NiAsSe(100) surface (Pmn2₁), no spin by r²SCAN+rVV10 => surface energy 0.89 J/m2
Sc₃TaC₂NBr(0001) surface (P6₃mc) by r²SCAN => surface energy 0.21 J/m2
cubic SrVO3 (Pm-3m), (100) surface by r²SCAN => surface energy 1.23 J/m2
TaSbO₅(100) surface (P2/c) by r²SCAN (remark: may be polar) => surface energy 1.02 J/m2
Ba₂Th₃Sn₃C(101̄2) surface (P6₃/mcm) by r²SCAN => surface energy 0.63 J/m2
MoSi₂N₄(112̄0) surface (R3m) by r²SCAN+rVV10 => surface energy 3.57 J/m2
Ga₁₆Al₁₅Si₂As₃₁(311̄) surface (Cm) by r²SCAN => surface energy 0.80 J/m2
La3Mg3Ni2Ga (P-62m), (10-11) surface, no spin by PBEsol => surface energy 1.01 J/m2
Ti₃Pt₂CuInSn₂(031) surface (Imm2) by r²SCAN => surface energy 1.58 J/m2
Ba₂In₂Se₅(101) surface (Pna2₁) by r²SCAN+rVV10 (remark: perhaps lowered by a distortion) => surface energy 0.51 J/m2
Ca₃In₂N₃(001) surface (I4/mmm) by r²SCAN => surface energy 0.96 J/m2
Th₂Cr₂C₃(001) surface (C2/m), no spin by PBEsol => surface energy 1.57 J/m2
NaTaPd₆(001) surface (Pmmn) by r²SCAN => surface energy 0.90 J/m2
Li2UW2O10 (P-1), (101) surface by r²SCAN => surface energy 0.39 J/m2
Ga₁₉Sn₅IrO₄₀(001) surface (Cm) by r²SCAN => surface energy 1.34 J/m2
CaTbFe2Si4 (Pm), (111) surface, no spin by PBEsol => surface energy 1.61 J/m2
CeThZr₄N₈(013) surface (Amm2) by r²SCAN => surface energy 1.32 J/m2
ScTiPd₂Sn₂(100) surface (P4̄m2) by LDA => surface energy 1.67 J/m2
Cd2SnGeN4 (Pmn21), (210) surface by r²SCAN+rVV10 => surface energy 1.55 J/m2
Pb16PtZr16O47 (P1), (110) surface by r²SCAN => surface energy 0.74 J/m2
Sr₃LaZnRuO₈(102) surface (Amm2) by r²SCAN => surface energy 1.05 J/m2
MgPd₄(001) surface (I4/m) by r²SCAN => surface energy 1.62 J/m2
V3Se4 (P63/m), (10-10) surface by PBEsol => surface energy 0.66 J/m2
HgB₄As₄S(100) surface (I4̄) by r²SCAN+rVV10 => surface energy 0.68 J/m2